ZrTaCSn (P3m1), ordering with P3m1 symmetry, 17% of pairs unlike by r2SCAN (remark: doubtful) -> total-energy difference E − E(ordered P3̄m1) 7.364 meV atom⁻¹
MnFe (P6̄m2), ordering with P6̄m2 symmetry, 56% of pairs unlike by r2SCAN (remark: doubtful: the cells may be in different spin or electronic states, so their differences needn't come from the stated change) -> total-energy difference E − E(ordered P3̄m1) 12.29 meV atom⁻¹